[optB88-vdW on rev-vdW-DF2 geometries] W(110) (clean surface), ordered monolayer of the thiol C12H10S (R-SH → RS* + ½ H2, R = biphenyl-4-yl), 4.04 molecules per square nanometre, with 2 in the computational cell (remark: not checked against measurements): ΔE_rxn per molecule (vs uncoated surface + gas, negative if favourable) = -3.23 eV
[B2GP-PLYP-D3(BJ)//ωB97X-D3(BJ)] IF₆⁺ + F + 2e⁻ channel in electron ionization of gaseous IF₇ (remark: not checked against measurements): thermochemical threshold at 0 K = 11.83 eV
[PBEsol ΔSCF on r2SCAN+rVV10 geometries] bare α-Al2O3(0001), C atom (in C9H24HfN3; bonded to 3 H and N; one of 3 alike) of the adsorbed product of the step Hf(NEtMe)4 → Hf(NEtMe)3* + NEtMe*, coverage 0.73 per nm² (remark: not checked against measurements; the product may have lower forms): C 1s core-level shift relative to C bonded to 3 H and one N in gas-phase Hf(NEtMe)4 = -0.33 eV
[transition-state theory on r2SCAN+rVV10] Cu₂O(100) with bridging OH at an areal density of 5.6/nm², standing in for copper's native oxide, reaction O-H* + HfCl4 → O-HfCl3* + HCl at a full inhibitor layer of aniline (bound by aniline + OH* → C6H6N* + H2O; 4.2 per nm²), 1.43 nm² supercell, gas pressure 10 Pa (remark: not checked against measurements; with estimated vibrations): log10 of the site-normalized net reaction rate in s⁻¹ at 150 °C, with competing channels neglected = -15.9, log10 of the site-normalized net reaction rate in s⁻¹ at 250 °C, with competing channels neglected = -12.9, log10 of the site-normalized net reaction rate in s⁻¹ at 350 °C, with competing channels neglected = -10.8
[LAK ΔSCF on r2SCAN geometries] a-InGaZnO₄ at a low density of 5.53 g/cm³, O atom (neighbours Zn at 1.87 Å (which has 4 O), In at 2.03 Å (4 O), In at 2.08 Å (5 O)), pristine, quenched model 6 (remark: not checked against measurements; a learned potential made the glass): O 1s core-level binding energy shift relative to the O average in the defect-free film = -0.04 eV
[r2SCAN+rVV10] vacuum-separated HfO₂ (100) slab containing 6 cation layers and constructed from the monoclinic structure (space group P21/c), surface loading of 2 HF for every 27 Å² of each face (remark: the same calculation in HSE06 missed its lab check; sensitive to the arrangement of H; the k-mesh can miss a band edge): ionization energy (IE) from the bulk VBM to the mean vacuum level of the two faces = 7.96 eV
[r2SCAN on r2SCAN+rVV10 geometries] gaseous gallium trifluoride (GaF3), F atom (bonded to Ga; one of 3 alike), single molecule in vacuum: F Bader charge (ground state) = -0.68 e, Bader charge on F in the core-hole state, including the charge of the hole = 0.07 e
[B2GP-PLYP-D3(BJ)//ωB97X-D3(BJ)] gas-phase ion-pair formation e⁻ + Se(iPr) → Se⁻ + iPr⁺ + e⁻ (remark: not checked against measurements): thermochemical threshold at 0 K = 7.90 eV
[RPBE] GaN in P63mc, ordered alloy with In on 1 of 6 Ga sites, wurtzite structure, neutral Ga5InN6 cell of symmetry P31m, in shear on (10-10) along [-12-10], other stresses relaxed: shear stress (true) at 1.4% applied shear strain = 1.26 GPa, shear stress (true) at 3.5% applied shear strain = 3.14 GPa, shear stress (true) at 7% applied shear strain = 6.15 GPa, shear stress (true) at 10.5% applied shear strain = 8.92 GPa, shear stress (true) at 14% applied shear strain = 11.4 GPa, shear stress (true) at 17.5% applied shear strain = 13.3 GPa
[LAK] Zn₂CaGe₂ in I4/mmm, No. 139, r2SCAN-relaxed structure: Sharvin conductance per unit area through the (001) plane = 0.267 ×10¹⁵ S/m², Sharvin conductance per unit area through the (100) plane = 0.308 ×10¹⁵ S/m², Sharvin conductance per unit area through the (110) plane = 0.312 ×10¹⁵ S/m², Sharvin conductance per unit area through the (101) plane = 0.308 ×10¹⁵ S/m², Sharvin conductance per unit area through the (111) plane = 0.310 ×10¹⁵ S/m²
[DFT-r2SCAN] a-InGaZnO (In:Ga:Zn = 2:1:1), O atom (bonded to 2 In and 1 Zn; to 2 In, 1 Ga and 1 Zn without the defect; 3.82 Å from the defect) at interstitial H (charge +1; as a hydroxyl; nearest metals In at 2.5 Å, Ga at 2.7 Å, In at 2.7 Å, In at 2.8 Å and In at 3.1 Å) (remark: such values missed their lab check; a learned potential made the glass): NQCC C_Q for ¹⁷O = 4.61 MHz, quadrupolar asymmetry = 0.41
[DFT-HSE06] NaTl-type InLi, r2SCAN-relaxed structure (remark: the lattice has imaginary phonons at 295 K in one or more functionals): product of bulk resistivity and electron mean free path, ρ₀λ, for constant mean free path = 46.1 ×10⁻¹⁶ Ω m²
[HSE06-D3(BJ)//r2SCAN+rVV10] methylated a-SiO₂ slab modeling SiOCH, bearing 2.8 Si-CH₃ groups and 1.4 OH groups per nm², reaction O-H* + AsH3 → O-AsH2* + H2, supercell area of 1.45 nm² (remark: r2SCAN+rVV10 missed its lab check on barriers; one patch of a glass that a learned potential made; the slab may have a lower form): activation energy Ea referenced to the adsorbed state = 2.83 eV, apparent barrier (transition state vs. separated reactants) = 2.33 eV
[ωB97M-V//ωB97X-D3(BJ)] gaseous SiClBrI⁺, cation of: bromochloroiodosilyl radical: spin multiplicity of the lowest electronic state = 1
[ωB97M-V//ωB97X-D3(BJ)] gaseous BMe(OH2), name: aqua(methyl)boron: E(cation, optimized) − E(cation, neutral geometry) = -2.97 eV
[DFT-r2SCAN] N-doped Σ13 (320)[001] symmetric tilt grain boundary in fcc Cu, most stable interstitial segregation site, A = 0.69 nm² per solute atom (remark: this method missed its lab check): energy of the segregated solute minus that of the solute on an interstitial site in bulk Cu = -0.78 eV
[ωB97X-D3(BJ)] the transition state of the gas-phase silylation Ni(CH2CHCH2)Cp + SiH4 → Ni(SiH3)Cp + CH3CHCH2, singlet path: Ni···C separation in the bond undergoing cleavage = 1.98 Å, Mayer bond order (MBO) of the Ni–C bond being broken = 0.81, H···Si separation in the bond undergoing cleavage = 2.15 Å, Mayer bond order (MBO) of the H–Si bond being broken = 0.16, r(Ni–Si) for the bond being formed = 2.20 Å, Mayer bond order of the forming Ni-Si bond = 0.77
[rev-vdW-DF2] surface dissociation step SiFI* + * → SiF* + I* on Ni/Si-terminated NiSi(111) (remark: the saddle has no imaginary mode on a rigid slab; the surface itself rearranges; the saddle is mainly another motion than the bond's breaking): TS Si···I distance (bond cleavage) = 3.93 Å, q_Bader(ads) at the TS = -0.28 e, ZPE(TS) − ZPE(reactant state) = 0.00 eV
[harmonic transition-state theory on rev-vdW-DF2] reaction Ir(CH2CHCHCH2)(Cp)* + H* → Ir(CH2CHCHCH2)* + CpH* on Ir(211) (remark: this method missed its lab check on barriers; the barrier may be far too high, as the path may not begin at the reactant's lowest pose; DFT didn't follow the whole path): log10 of the forward rate constant in site⁻¹ s⁻¹ at 200 °C and unit coverages = -12.3, log10 of the forward rate constant in site⁻¹ s⁻¹ at 300 °C and unit coverages = -7.8, log10 of the forward rate constant in site⁻¹ s⁻¹ at 400 °C and unit coverages = -4.7, log10 of the reverse rate constant in s⁻¹ at 300 °C, per site at unit coverages = -20.4
[transition-state theory on ωB97M-V//r2SCAN+rVV10] amorphous Si3N4 with 4.3 NH2 and 4.3 NH per nm², reaction N-H* + HfCl4 → N-HfCl3* + HCl at a full inhibitor layer of HCOOH (bound by HCOOH + NH2* → CHO2* + NH3; 4.3 per nm²), less one molecule per cell,, 1.16 nm² cell, gas at 10 Pa (remark: not checked against measurements; its edge-sharing tetrahedra may be unusually reactive; one patch of a glass that a learned potential made; the slab has a lower form; with estimated vibrations): log10[k(250 °C)/s⁻¹] for the adsorbed precursor state reacting = -2.5
[RPBE] 6-atom Mo cluster on bare Ti-terminated TiN(111), lowest-energy structure found, unreacted with the surface (remark: the same calculation in r2SCAN+rVV10 missed its lab check; a larger cell may hold a lower, longer shape; the program warned about an electronic state; the slab's magnetism may be an artefact): Eb = [n E_adatom/slab − E_cluster/slab − (n − 1) E_slab]/n = 0.96 eV, E_detach (one atom to an isolated adatom) = 1.17 eV
[scalar-relativistic ωB97M-V] an isolated pair of neutral C and Na atoms, lowest electronic state found, head-on collision, by centre-of-mass energy (remark: not checked against measurements): distance of closest approach at 1 eV = 1.579 Å, distance of closest approach at 3 eV = 1.461 Å, distance of closest approach at 10 eV = 1.175 Å, distance of closest approach at 30 eV = 0.875 Å, distance of closest approach at 100 eV = 0.620 Å, distance of closest approach at 300 eV = 0.4347 Å
[r2SCAN+rVV10//rev-vdW-DF2] cyclo[C(C)CHCHCHCHCH](ads) → CHCHCHCHCHCC(ads) on Mo(110) (remark: not checked against measurements): reaction energy for separately adsorbed reactants and products = -0.42 eV
[r2SCAN+rVV10//rev-vdW-DF2] cyclic adsorbate cyclo[CCH(O)CH₂CH₂CCHCH₂CH₂] on a Rh(211) slab (remark: the same calculation in rev-vdW-DF2 missed its lab check; the slab's lower magnetic state isn't used): energy of formation from H₂O(g), CH₄(g) and H₂(g) = 7.47 eV
[DFT-PBEsol] pseudomorphic Pd film on Ru(0001) (remark: the same calculation in r2SCAN+rVV10 missed its lab check on wetting): per-atom energy of deposited monolayer 1 relative to the unstrained bulk metal (negative if the film wets the substrate) = -0.50 eV, ΔE per atom for adding monolayer 2 from unstrained bulk metal = 0.03 eV, ΔE per atom for adding monolayer 3 from unstrained bulk metal = 0.03 eV, excess surface energy of the monolayer-covered substrate over the bare substrate, bulk-metal reference = -1.28 J m⁻², binding energy per atom of the first monolayer relative to free atoms (positive = bound) = 4.94 eV, energy of the substrate-capped first monolayer relative to the uncapped overlayer, per film atom = 1.01 eV
[r2SCAN+rVV10] rock salt AlN with Zn on 25% of the cation sites and Ti on 25% of the cation sites, stress-free, one quasi-random Al24Zn12Ti12N48 cell (remark: not checked against measurements): a = 4.165 Å
[DFT-r2SCAN] amorphous InGaO_x (In/Ga = 3/1), O atom (of those within 4 Å) whose 1s level changes most at an O vacancy holding one H (charge +1) (remark: such values missed their lab check; a learned potential made the glass; some sites include a lasting rearrangement of the glass): average magnitude of C_Q = e²qQ/h for ¹⁷O across 12 sites = 3.74 MHz, minimum absolute nuclear quadrupole coupling constant C_Q of oxygen-17 among 12 sites = 1.58 MHz, maximum absolute nuclear quadrupole coupling constant C_Q of oxygen-17 among 12 sites = 6.83 MHz, standard deviation (1σ) of the magnitude of the ¹⁷O quadrupolar coupling constant C_Q over 12 sites = 1.59 MHz, ¹⁷O C_Q magnitude (mean of the 3 sites with 2 In and 1 Ga neighbors) = 4.39 MHz, size of the quadrupole coupling C_Q of ¹⁷O (mean over the 4 sites where it's bonded to 4 In) = 2.65 MHz
[a collision-limit estimate on PBE0-D3(BJ)] gas-phase reaction [SiMe2]2 → 2 SiMe2 (remark: not checked against measurements): log10 of an upper bound on the high-pressure rate constant in s⁻¹ at 200 °C = -8.2, log10 of an upper bound on the high-pressure rate constant in s⁻¹ at 300 °C = -3.4, log10 of an upper bound on the high-pressure rate constant in s⁻¹ at 400 °C = 0.0
[r2SCAN+rVV10] (3-dimethylaminopropyl)dimethylindium adsorbed on fluorinated bixbyite In2O3(111), with 10.1 F per nm², adsorbed without dissociation, 0.56/nm² (remark: partly dissociated, with a bond stretched by over 18%; one of several forms of this termination; a bond of the surface opens): Bader net charge on the adsorbed molecule or its fragments = 0.63 e, ΔE_vac on adsorption = -0.92 eV
[RPBE//rev-vdW-DF2] CH₃N(C)CH₂* → CH₂N(C)CH₂* + H* step on the Ni-terminated δ-Ni₂Si(100) slab (axes b < a < c): forward barrier Ea,fwd, referenced to the adsorbed reactant = 1.08 eV
[a mean-field microkinetic model on rev-vdW-DF2 (worse than guessing on published processes)] thermal ALD of RuAl on Al-terminated RuAl(100) from Ru(Me-amd)2(CO)2, then AlH(CH3)2, doses: 10 Pa for 2 s then 100 Pa for 10 s, with 5 s purges, Me-amd: N,N'-dimethylacetamidinate (remark: this model missed its lab check; depends on steps whose barriers are unknown; growth from the precursor alone may be false; the precursor already loosens a ligand as it lands; the model has no sink for the precursor's carbon, so any that stays limits growth; some by-products' volatility is assumed; the cycles deposit an excess of the co-reactant's metal, with solid Al2O3 favoured; the co-reactant alone keeps depositing its own metal): net number of Al atoms deposited per unit area per cycle at 300 °C = 24 atoms/nm², net number of Ru atoms deposited per unit area per cycle at 300 °C = 0.00 atoms/nm²
[ωB97M-V/SMD//B3LYP-D4] the aqueous oxidation of the Si-H bond of SiH2F-H by peracetic acid, 3 further explicit waters, etchant at 1 mol/L, multistep oxidation (remark: this method missed its lab check): activation free energy at 25 °C (largest rise from the reactants or any earlier minimum) = 88.8 kJ mol⁻¹, log10 of the reaction rate per bond in 1/s from the Eyring equation at 25 °C with 1 M etchant = -2.8, log k2 (Eyring, per bond, k2 in M⁻¹ s⁻¹, 25 °C, infinite dilution) = -2.8